{"compound": "hydrogen-passivated Si₀.₅Ge₀.₅(100)-2×1 surface with a single H bonded to every dimer atom", "system": "etch step (*GeH)(*Si)2SiF + HF(g) → (*GeH)(*Si)SiF2 + *SiH (HF breaking the Si-Si back bond), initial d(Si–F) = 1.62 Å, d(Si–Si) = 2.35 and 2.36 Å, d(Si–Ge) = 2.46 Å at the reacting Si, 2.36 Å bond cleaved, 1.22 nm² supercell", "method": "r²SCAN+rVV10", "remark": "this method missed its lab check on barriers; one random arrangement of the alloy", "activation barrier (from the adsorbed state) [eV]": 1.53, "transition-state energy (relative to the separated reactants) [eV]": 1.14, "reverse barrier [eV]": 2.11}
{"compound": "otherwise H-terminated Si(001)-(2×1) with rebonded SB steps", "system": "reaction AsH2* + H* → AsH* + H2(g) (elimination from an adsorbed fragment; the group's H leaves with the other site's H) at two neighbouring rebonded atoms at a step's foot (Si-AsH2 and Si-H), cell cross-section 4.73 nm² parallel to the surface", "method": "rev-vdW-DF2//r²SCAN+rVV10", "remark": "not checked against measurements; a spin crossing wasn't calculated", "activation barrier [eV]": 1.98}
{"compound": "SiOCH, modeled as methylated amorphous SiO₂ with 2.8 Si-CH₃ and 1.4 OH per nm²", "system": "reaction O-H* + Al(iBu)3 → O-Al(iBu)2* + isobutane (Al(iBu)3 = triisobutylaluminium), cell footprint 1.45 nm²", "method": "ωB97M-V//r²SCAN+rVV10", "remark": "r2SCAN+rVV10 missed its lab check on barriers; crowded by its periodic images; one patch of a glass that a learned potential made; the slab may have a lower form", "activation barrier (from the adsorbed state) [eV]": 0.45}
{"compound": "H-saturated Ge(100)-(2×1) dimer surface, one H per dimer atom", "system": "reaction Ge-H* + Sn(NMe2)4 → Ge-Sn(NMe2)3* + HNMe2 (ligand exchange on a hydrogen-ended surface), cell cross-section 1.28 nm² parallel to the surface", "method": "rev-vdW-DF2//r²SCAN+rVV10", "remark": "not checked against measurements", "activation barrier (from the adsorbed state) [eV]": 0.12, "transition-state energy (relative to the separated reactants) [eV]": -0.49, "reverse barrier (from the adsorbed products) [eV]": 1.08, "overall barrier (largest rise from any state to a later one, desorption included) [eV]": 0.21}